Relaxed structures from a DFT study of interstitial Ti at the 90° Shockley partial in Si (Fd-3m)

They can include metastable forms and reference structures, such as a clean host or a free molecule. Learned potentials proposed many of the starting structures, and made any amorphous part.

The defect in the dipole's cell (Si576Ti, charge -1, net moment 1 μB), relaxed in r2SCAN:
577
Lattice="18.8433 -18.9121 -0.0004 21.0148 18.9121 -0.0003 0 0 15.3992" pbc="T T T"
Si 16.45 -12.999 0.039
Si 23.082 -12.987 0.043
Si 18.665 -12.206 0.035
Si 25.253 -12.15 0.038
Si 11.927 -9.852 0.026
Si 7.475 -6.658 0.046
Si 9.706 -5.791 0.043
Si 30.697 5.854 0.025
Si 32.951 6.659 0.039
Si 26.248 9.062 0.001
Si 28.49 9.855 0.026
Si 15.18 12.151 0.022
Si 21.756 12.21 0.031
Si 17.35 12.993 0.029
Si 23.97 13.001 0.042
Si 21.005 -16.15 0.093
Si 16.546 -15.359 0.074
Si 9.697 -3.374 0.065
Si 31.875 -3.118 0.051
Si 5.071 -2.747 0.101
Si 35.351 2.737 0.086
Si 8.643 2.9 0.128
Si 30.701 3.474 0.081
Si 4.337 3.571 0.097
Si 17.258 15.344 0.074
Si 23.875 15.36 0.082
Si 19.431 16.158 0.081
Si 37.961 -0.396 0.154
Si 2.485 0.404 0.178
Si 35.706 0.388 0.2
Si 31.562 -0.882 0.311
Si 4.741 -0.391 0.252
Si 9.09 0.621 0.528
Si 11.357 0.628 1.424
Si 15.737 -0.399 1.697
Si 29.065 -0.439 1.69
Si 13.149 -3.477 1.824
Si 19.901 -3.545 1.838
Si 26.486 -3.543 1.837
Si 28.692 -2.774 1.82
Si 15.449 -2.745 1.823
Si 22.136 -2.736 1.836
Si 22.37 -0.382 1.795
Si 17.997 0.389 1.766
Si 24.61 0.418 1.777
Si 18.277 2.737 1.822
Si 11.77 2.911 1.785
Si 20.511 3.547 1.84
Si 13.985 3.596 1.806
Si 14.048 5.935 1.845
Si 15.287 -9.852 1.925
Si 21.951 -9.838 1.92
Si 28.519 -9.791 1.87
Si 17.52 -9.063 1.916
Si 24.147 -9.023 1.913
Si 30.735 -6.778 1.865
Si 17.558 -6.698 1.878
Si 24.178 -6.675 1.878
Si 13.085 -5.859 1.878
Si 19.791 -5.905 1.873
Si 26.384 -5.889 1.86
Si 24.932 2.764 1.857
Si 27.214 3.536 1.9
Si 20.624 5.906 1.873
Si 27.305 5.9 1.912
Si 16.257 6.693 1.867
Si 22.856 6.702 1.885
Si 9.683 6.804 1.863
Si 16.284 9.035 1.903
Si 22.895 9.064 1.918
Si 11.901 9.817 1.867
Si 18.478 9.848 1.914
Si 25.126 9.852 1.932
Si 17.689 -16.146 2.007
Si 19.887 -15.35 2.009
Si 13.074 -13.047 1.97
Si 19.784 -12.993 1.965
Si 15.303 -12.227 1.957
Si 21.982 -12.194 1.962
Si 10.811 -9.03 1.954
Si 10.827 -6.624 1.956
Si 32.933 -6.023 1.967
Si 6.32 -5.887 1.976
Si 32.9 -3.703 2.04
Si 6.25 -3.514 2.013
Si 35.004 -2.76 2.003
Si 8.47 -2.649 2.025
Si 31.917 2.627 1.986
Si 5.437 2.771 2.032
Si 34.157 3.485 1.993
Si 7.564 3.665 2.039
Si 7.505 5.997 1.969
Si 29.575 6.631 1.966
Si 29.604 9.035 1.955
Si 18.446 12.202 1.951
Si 25.107 12.221 1.962
Si 20.642 13.001 1.961
Si 20.543 15.356 2
Si 22.738 16.153 2.013
Si 1.415 -0.399 2.094
Si 34.604 -0.412 2.126
Si 39.021 0.406 2.08
Si 32.276 0.251 2.231
Si 5.81 0.424 2.199
Si 8.088 -0.311 2.386
Si 12.371 -0.306 3.421
Si 27.895 0.341 3.557
Si 14.664 0.403 3.598
Si 29.641 -3.738 3.743
Si 25.42 -2.736 3.749
Si 12.027 -2.649 3.741
Si 19.063 -0.404 3.706
Si 25.654 -0.384 3.695
Si 21.308 0.409 3.727
Si 14.99 2.747 3.724
Si 10.768 3.76 3.736
Si 18.636 -9.846 3.846
Si 25.225 -9.819 3.841
Si 14.164 -9.058 3.845
Si 20.85 -9.05 3.84
Si 27.421 -9.042 3.798
Si 14.196 -6.675 3.807
Si 20.884 -6.692 3.804
Si 27.425 -6.723 3.784
Si 29.641 -6.043 3.781
Si 16.451 -5.908 3.798
Si 23.097 -5.885 3.798
Si 16.551 -3.544 3.756
Si 23.203 -3.531 3.765
Si 18.813 -2.757 3.76
Si 28.345 2.664 3.789
Si 21.585 2.76 3.771
Si 17.214 3.529 3.75
Si 23.84 3.555 3.784
Si 17.322 5.884 3.786
Si 23.956 5.917 3.812
Si 10.775 6.066 3.776
Si 12.994 6.742 3.774
Si 19.534 6.694 3.801
Si 26.205 6.703 3.838
Si 12.998 9.063 3.794
Si 19.571 9.052 3.834
Si 15.204 9.813 3.836
Si 21.785 9.85 3.847
Si 21.007 -16.151 3.941
Si 16.544 -15.357 3.924
Si 16.449 -12.998 3.887
Si 23.081 -12.989 3.892
Si 18.665 -12.206 3.884
Si 25.253 -12.153 3.887
Si 11.924 -9.862 3.876
Si 7.476 -6.655 3.897
Si 9.707 -5.789 3.894
Si 9.698 -3.373 3.915
Si 31.772 -2.887 3.934
Si 5.074 -2.747 3.95
Si 35.348 2.741 3.931
Si 30.695 3.347 3.894
Si 4.338 3.57 3.946
Si 30.707 5.771 3.883
Si 32.937 6.647 3.889
Si 26.245 9.075 3.862
Si 28.49 9.859 3.881
Si 15.182 12.141 3.883
Si 21.758 12.209 3.88
Si 17.346 12.997 3.879
Si 23.972 13.001 3.892
Si 17.253 15.351 3.923
Si 23.878 15.36 3.929
Si 19.429 16.157 3.931
Si 37.942 -0.399 4.002
Si 2.493 0.405 4.021
Si 35.674 0.384 4.041
Si 8.642 2.9 3.978
Si 4.747 -0.39 4.098
Si 31.259 -0.606 4.239
Si 9.09 0.621 4.378
Si 29.022 -0.59 5.338
Si 11.356 0.629 5.274
Si 15.736 -0.399 5.552
Si 17.996 0.388 5.626
Si 24.618 0.415 5.631
Si 11.769 2.911 5.635
Si 28.519 -9.79 5.72
Si 30.736 -6.78 5.715
Si 17.559 -6.696 5.729
Si 24.167 -6.688 5.727
Si 13.085 -5.859 5.728
Si 19.792 -5.903 5.725
Si 26.372 -5.915 5.708
Si 26.437 -3.576 5.679
Si 13.15 -3.478 5.675
Si 19.902 -3.544 5.691
Si 28.651 -2.885 5.654
Si 15.45 -2.746 5.675
Si 22.137 -2.736 5.69
Si 22.375 -0.383 5.655
Si 18.273 2.736 5.676
Si 24.948 2.758 5.701
Si 20.505 3.548 5.697
Si 27.248 3.499 5.714
Si 13.983 3.597 5.656
Si 14.046 5.936 5.696
Si 20.622 5.907 5.725
Si 27.321 5.874 5.75
Si 16.258 6.686 5.715
Si 22.854 6.704 5.74
Si 9.683 6.805 5.713
Si 11.903 9.816 5.718
Si 13.085 -13.03 5.818
Si 19.784 -12.994 5.814
Si 15.312 -12.217 5.807
Si 21.981 -12.196 5.811
Si 15.291 -9.846 5.775
Si 21.947 -9.842 5.77
Si 17.523 -9.059 5.766
Si 10.812 -9.032 5.802
Si 24.142 -9.032 5.763
Si 10.827 -6.626 5.806
Si 32.92 -5.984 5.794
Si 6.32 -5.884 5.827
Si 32.863 -3.65 5.843
Si 31.942 2.641 5.842
Si 34.168 3.508 5.844
Si 7.505 5.998 5.819
Si 29.588 6.619 5.8
Si 16.287 9.025 5.75
Si 29.607 9.026 5.802
Si 22.894 9.066 5.77
Si 18.479 9.847 5.761
Si 25.123 9.861 5.787
Si 18.448 12.202 5.796
Si 25.106 12.227 5.815
Si 20.645 13 5.808
Si 20.548 15.356 5.845
Si 17.694 -16.145 5.854
Si 19.89 -15.349 5.857
Si 6.25 -3.512 5.863
Si 34.994 -2.762 5.853
Si 8.47 -2.648 5.875
Si 1.424 -0.398 5.934
Si 39.034 0.409 5.911
Si 5.435 2.771 5.883
Si 7.563 3.666 5.89
Si 22.742 16.153 5.859
Si 34.609 -0.417 5.989
Si 5.81 0.424 6.049
Si 32.307 0.291 6.107
Si 8.088 -0.31 6.237
Si 12.367 -0.306 7.271
Si 28.05 0.307 7.361
Si 14.658 0.403 7.449
Si 25.75 -0.386 7.503
Si 27.422 -9.04 7.649
Si 27.427 -6.72 7.637
Si 29.645 -6.04 7.632
Si 16.454 -5.905 7.649
Si 23.103 -5.881 7.65
Si 29.653 -3.735 7.602
Si 16.555 -3.543 7.608
Si 23.212 -3.525 7.618
Si 18.817 -2.755 7.614
Si 25.434 -2.731 7.602
Si 12.025 -2.649 7.591
Si 19.072 -0.403 7.562
Si 21.323 0.407 7.586
Si 14.986 2.747 7.574
Si 28.383 2.657 7.616
Si 21.595 2.759 7.618
Si 17.209 3.529 7.601
Si 23.854 3.552 7.629
Si 10.768 3.762 7.586
Si 17.321 5.882 7.637
Si 10.774 6.067 7.627
Si 12.992 6.746 7.627
Si 12.997 9.068 7.647
Si 16.455 -12.992 7.737
Si 23.081 -12.988 7.743
Si 18.67 -12.202 7.734
Si 25.253 -12.152 7.738
Si 11.928 -9.856 7.726
Si 18.639 -9.842 7.697
Si 25.226 -9.818 7.693
Si 14.167 -9.053 7.696
Si 20.854 -9.047 7.691
Si 7.476 -6.657 7.745
Si 14.199 -6.672 7.658
Si 20.889 -6.688 7.655
Si 9.706 -5.791 7.743
Si 30.722 3.371 7.74
Si 30.713 5.787 7.733
Si 23.961 5.915 7.66
Si 19.532 6.696 7.651
Si 26.214 6.688 7.675
Si 32.945 6.656 7.739
Si 19.571 9.054 7.683
Si 26.249 9.065 7.704
Si 15.203 9.818 7.67
Si 21.784 9.852 7.697
Si 28.492 9.856 7.726
Si 15.18 12.147 7.702
Si 21.758 12.211 7.729
Si 17.35 12.993 7.723
Si 23.971 13.005 7.744
Si 21.003 -16.15 7.792
Si 16.553 -15.351 7.772
Si 9.697 -3.374 7.765
Si 31.793 -2.896 7.784
Si 5.073 -2.745 7.799
Si 37.975 -0.394 7.834
Si 35.359 2.752 7.777
Si 8.642 2.901 7.828
Si 4.336 3.571 7.797
Si 17.262 15.345 7.761
Si 23.878 15.363 7.78
Si 19.435 16.158 7.771
Si 4.745 -0.389 7.947
Si 2.49 0.406 7.87
Si 35.729 0.4 7.866
Si 31.332 -0.614 8.116
Si 9.087 0.622 8.229
Si 11.354 0.629 9.124
Si 29.103 -0.583 9.224
Si 15.733 -0.399 9.4
Si 26.459 -3.562 9.534
Si 13.148 -3.477 9.525
Si 19.913 -3.54 9.543
Si 28.678 -2.871 9.516
Si 15.448 -2.745 9.525
Si 22.153 -2.731 9.543
Si 22.433 -0.382 9.496
Si 17.992 0.39 9.473
Si 24.708 0.404 9.468
Si 18.273 2.738 9.524
Si 24.967 2.753 9.542
Si 11.768 2.911 9.485
Si 20.506 3.549 9.54
Si 27.264 3.49 9.546
Si 13.982 3.597 9.507
Si 14.046 5.937 9.546
Si 15.295 -9.842 9.625
Si 21.95 -9.839 9.621
Si 28.519 -9.787 9.573
Si 17.527 -9.055 9.617
Si 24.146 -9.026 9.614
Si 30.735 -6.764 9.575
Si 17.564 -6.692 9.579
Si 24.175 -6.681 9.579
Si 32.936 -6.015 9.628
Si 13.085 -5.859 9.578
Si 19.799 -5.899 9.576
Si 26.381 -5.903 9.56
Si 20.623 5.908 9.573
Si 27.329 5.867 9.589
Si 29.59 6.625 9.647
Si 16.257 6.691 9.562
Si 22.854 6.704 9.586
Si 9.683 6.807 9.564
Si 16.286 9.03 9.591
Si 22.894 9.066 9.618
Si 11.9 9.828 9.573
Si 18.478 9.848 9.61
Si 25.125 9.854 9.632
Si 18.448 12.202 9.644
Si 17.687 -16.143 9.709
Si 19.885 -15.349 9.71
Si 13.092 -13.023 9.667
Si 19.785 -12.992 9.666
Si 15.317 -12.212 9.658
Si 21.983 -12.194 9.662
Si 10.812 -9.031 9.652
Si 10.827 -6.626 9.656
Si 6.319 -5.884 9.675
Si 32.901 -3.697 9.665
Si 6.248 -3.512 9.712
Si 35.015 -2.771 9.689
Si 8.468 -2.648 9.725
Si 31.968 2.642 9.679
Si 5.436 2.772 9.732
Si 34.18 3.517 9.694
Si 7.563 3.667 9.74
Si 7.505 5.999 9.67
Si 29.607 9.03 9.651
Si 25.106 12.223 9.663
Si 20.644 13.002 9.657
Si 20.548 15.357 9.692
Si 22.741 16.156 9.709
Si 1.424 -0.396 9.786
Si 34.697 -0.416 9.803
Si 39.035 0.411 9.762
Si 32.448 0.309 9.897
Si 5.807 0.424 9.9
Si 8.086 -0.31 10.087
Si 12.367 -0.306 11.12
Si 28.145 0.316 11.279
Si 14.658 0.404 11.297
Si 12.024 -2.649 11.441
Si 19.078 -0.404 11.399
Si 25.819 -0.378 11.374
Si 21.333 0.405 11.412
Si 14.988 2.748 11.423
Si 10.767 3.761 11.436
Si 18.641 -9.842 11.547
Si 25.23 -9.812 11.543
Si 14.167 -9.054 11.546
Si 20.856 -9.044 11.541
Si 27.425 -9.031 11.501
Si 14.199 -6.672 11.507
Si 20.896 -6.685 11.505
Si 27.435 -6.708 11.49
Si 29.645 -6.003 11.494
Si 16.453 -5.906 11.498
Si 23.112 -5.874 11.501
Si 29.673 -3.688 11.48
Si 16.554 -3.543 11.456
Si 23.232 -3.517 11.471
Si 18.817 -2.755 11.46
Si 25.46 -2.718 11.461
Si 28.382 2.666 11.46
Si 21.594 2.758 11.459
Si 17.211 3.534 11.45
Si 23.852 3.548 11.464
Si 17.319 5.89 11.486
Si 23.96 5.911 11.504
Si 10.774 6.066 11.476
Si 12.992 6.747 11.476
Si 19.533 6.697 11.5
Si 26.214 6.68 11.516
Si 12.997 9.068 11.496
Si 19.57 9.055 11.533
Si 15.207 9.808 11.519
Si 21.784 9.852 11.546
Si 15.189 12.132 11.546
Si 21.006 -16.149 11.642
Si 16.541 -15.355 11.63
Si 16.453 -12.994 11.589
Si 23.083 -12.986 11.593
Si 18.669 -12.202 11.585
Si 25.254 -12.148 11.589
Si 11.929 -9.858 11.576
Si 7.473 -6.654 11.594
Si 9.705 -5.79 11.592
Si 9.696 -3.373 11.615
Si 31.85 -2.935 11.585
Si 35.341 2.745 11.639
Si 30.713 3.366 11.569
Si 4.338 3.572 11.647
Si 30.717 5.785 11.574
Si 32.946 6.654 11.588
Si 26.249 9.06 11.551
Si 28.489 9.86 11.572
Si 21.756 12.212 11.579
Si 17.353 12.992 11.573
Si 23.97 13.002 11.592
Si 17.267 15.345 11.61
Si 23.875 15.361 11.63
Si 19.439 16.158 11.623
Si 5.071 -2.746 11.65
Si 37.98 -0.393 11.692
Si 2.486 0.406 11.724
Si 35.734 0.397 11.725
Si 8.641 2.9 11.678
Si 31.435 -0.652 11.788
Si 4.742 -0.39 11.799
Si 9.087 0.622 12.079
Si 11.354 0.629 12.974
Si 15.738 -0.398 13.245
Si 29.367 -0.404 13.153
Si 22.408 -0.383 13.334
Si 17.999 0.39 13.314
Si 24.671 0.407 13.287
Si 11.77 2.911 13.335
Si 28.519 -9.789 13.421
Si 30.733 -6.764 13.422
Si 17.56 -6.697 13.428
Si 24.194 -6.66 13.429
Si 13.084 -5.858 13.427
Si 19.794 -5.903 13.424
Si 26.404 -5.865 13.412
Si 13.149 -3.477 13.373
Si 19.908 -3.543 13.389
Si 26.528 -3.511 13.385
Si 15.449 -2.745 13.373
Si 22.145 -2.734 13.386
Si 28.742 -2.713 13.38
Si 18.277 2.739 13.371
Si 24.947 2.754 13.385
Si 20.512 3.548 13.388
Si 27.235 3.485 13.379
Si 13.984 3.597 13.355
Si 14.047 5.936 13.394
Si 20.624 5.907 13.421
Si 27.316 5.864 13.439
Si 16.257 6.695 13.416
Si 22.856 6.702 13.432
Si 9.683 6.806 13.413
Si 16.284 9.037 13.45
Si 11.9 9.827 13.421
Si 13.076 -13.047 13.518
Si 19.788 -12.989 13.516
Si 15.306 -12.227 13.508
Si 21.986 -12.188 13.512
Si 15.288 -9.852 13.475
Si 21.957 -9.831 13.47
Si 17.521 -9.062 13.467
Si 10.811 -9.031 13.5
Si 24.155 -9.012 13.463
Si 10.826 -6.625 13.505
Si 32.944 -6.039 13.475
Si 6.318 -5.886 13.526
Si 32.932 -3.726 13.48
Si 35.029 -2.768 13.545
Si 31.902 2.598 13.509
Si 7.505 5.998 13.519
Si 29.574 6.632 13.475
Si 29.603 9.036 13.495
Si 22.895 9.065 13.466
Si 18.478 9.849 13.462
Si 25.125 9.852 13.479
Si 18.446 12.202 13.497
Si 25.105 12.222 13.512
Si 20.643 13.002 13.509
Si 20.543 15.357 13.548
Si 17.693 -16.144 13.557
Si 19.89 -15.347 13.558
Si 6.247 -3.513 13.563
Si 8.468 -2.649 13.575
Si 1.419 -0.398 13.642
Si 39.029 0.408 13.625
Si 5.436 2.771 13.583
Si 34.137 3.483 13.566
Si 7.563 3.666 13.59
Si 22.738 16.154 13.562
Si 34.686 -0.414 13.668
Si 32.41 0.245 13.67
Si 5.806 0.424 13.751
Si 8.085 -0.311 13.937
Si 12.37 -0.306 14.969
Si 14.663 0.403 15.145
Si 19.072 -0.403 15.247
Si 25.648 -0.408 15.238
Si 27.855 0.344 15.232
Ti 30.258 0.995 15.196
Si 27.422 -9.036 15.348
Si 27.429 -6.714 15.338
Si 29.638 -6.013 15.34
Si 16.452 -5.906 15.347
Si 23.101 -5.885 15.348
Si 29.648 -3.697 15.312
Si 16.553 -3.543 15.304
Si 23.209 -3.533 15.315
Si 18.815 -2.755 15.307
Si 25.436 -2.755 15.303
Si 12.025 -2.649 15.29
Si 21.321 0.408 15.259
Si 14.99 2.747 15.272
Si 21.596 2.759 15.311
Si 17.213 3.532 15.299
Si 23.854 3.551 15.32
Si 10.769 3.761 15.285
Si 17.321 5.888 15.336
Si 10.776 6.066 15.325
Si 12.994 6.744 15.324
Si 19.534 6.696 15.35
Si 12.999 9.065 15.343
Si 18.637 -9.846 15.396
Si 25.228 -9.814 15.392
Si 14.166 -9.054 15.395
Si 20.852 -9.049 15.39
Si 14.198 -6.672 15.356
Si 20.887 -6.693 15.353
Si 28.248 2.726 15.363
Si 23.959 5.913 15.355
Si 26.212 6.685 15.37
Si 19.57 9.054 15.384
Si 15.204 9.821 15.381
Si 21.784 9.851 15.396
